formula, symmetry, method, direct absorption edge (α = 1 μm⁻¹) [eV], calculated absorption edge offset above Eg [eV], direct absorption edge (α = 10 μm⁻¹) [eV], absorption coefficient at 589 nm from direct transitions [per μm], theoretical maximum power conversion efficiency of a 0.5 μm thick solar cell from direct absorption [%]
Cs2GeOSeS, "C2/m, #12", r2SCAN+rVV10 shifted to the HSE06 gap, 3.91, 0.30, 4.52, 0.00, 0.1
MnTiB2O6, "R-3, #148", r2SCAN+U shifted to the HSE06 gap, 3.39, 0.03, 3.51, 0.00, 1.7